crystal, method, calculated smallest direct gap [eV], experiment
high-pressure clinoenstatite (magnesium metasilicate), HSE06, 6.806, "MgSiO3 (enstatite, Pbca): band gap = 8.8 eV (300 K, normal-incidence specular reflectance)"